{"formula": "amorphous InGaZnO4 with a low mass density of 5.53 g cm⁻³", "case": "In atom (neighbours O at 2.08, 2.10 and 2.24 Å; H at 1.68 Å; nearest metal In at 3.37 Å; 1.68 Å from the defect) at an O vacancy holding one H (charge 0; as H on metal; the missing O was bonded to 2 In and 1 Zn; nearest metals In at 1.9 Å, In at 2.3 Å, Zn at 2.4 Å, In at 3.2 Å and Zn at 3.3 Å)", "xc": "LAK on r2SCAN geometries", "remark": "a learned potential made the glass; this form is never the stable one in HSE06", "spin-up minus spin-down s-electron count in the atomic PAW sphere [electrons]": -0.008, "p spin population ρ_p inside the atom's PAW sphere [electrons]": -0.001, "d-projected spin population within the atomic PAW sphere [electrons]": 0.007}